Simulation summary

Q: What does r²SCAN give for Co14 Ir1 Rh1 (P4/mmm, No. 123)?
A: The nearest-neighbour Co–Co distance is 2.48 Å, the NN Co–Ir separation is 2.53 Å and the NN Co–Rh separation is 2.53 Å.

Q: What does r2SCAN+rVV10 give for Br3 Cd2 Cl4 Rb3 (Immm, No. 71)?
A: The NN Cd–Cl separation is 2.55 Å, the NN Cd–Br separation is 2.72 Å, the NN Rb–Cl separation is 3.20 Å and the NN Rb–Br separation is 3.49 Å.

Q: What does r2SCAN+rVV10 give for C18H30F2O2P2 (P-1)?
A: The NN H–O separation is 0.98 Å, the NN C–H separation is 1.09 Å, the NN C–F separation is 1.35 Å, the NN C–O separation is 1.35 Å, the nearest-neighbour C–C distance is 1.39 Å and the NN C–P separation is 1.83 Å.

Q: What does r²SCAN give for As1 Au3 Ba2 (Fmmm, No. 69)?
A: The NN Au–As separation is 2.63 Å and the NN Ba–Au separation is 3.47 Å.

Q: What does r2SCAN+rVV10 give for C₁₆H₁₈ (P2₁/c, No. 14)?
A: The NN C–H separation is 1.08 Å and the nearest-neighbour C–C distance is 1.39 Å.

Q: What does r²SCAN give for N2 Si1 Sr1 (Cmce, No. 64)?
A: The NN Si–N separation is 1.71 Å and the NN Sr–N separation is 2.57 Å.

Q: What does r2SCAN+U give for Co1 O7 P2 (P1̄, No. 2)?
A: The NN P–O separation is 1.51 Å and the NN Co–O separation is 1.83 Å.

Task: estimate the r²SCAN result for Ir5 Sc1 Ti4 (P4/mmm, No. 123).
Answer: NN Ti–Ir separation 2.62 Å and NN Sc–Ir separation 2.86 Å

Q: What does r2SCAN+rVV10 give for C₁₃H₁₁Cl₂CuN₃OS (P1̄, No. 2)?
A: The NN Cu–N separation is 2.04 Å and the NN Cu–Cl separation is 2.21 Å.

Task: estimate the r²SCAN result for Ba3 Ca1 (P4/mmm, No. 123).
Answer: NN Ba–Ca separation 4.17 Å and nearest-neighbour Ba–Ba distance 4.38 Å

Q: What does r²SCAN give for Pu5Pt3 (P63/mcm)?
A: The NN Pu–Pt separation is 2.89 Å and the nearest-neighbour Pu–Pu distance is 3.01 Å.

Q: What does r²SCAN give for Hg1 O6 Se2 Tl2 (R3̄m, No. 166)?
A: The NN Se–O separation is 1.70 Å, the NN Hg–O separation is 2.40 Å and the NN Tl–O separation is 2.90 Å.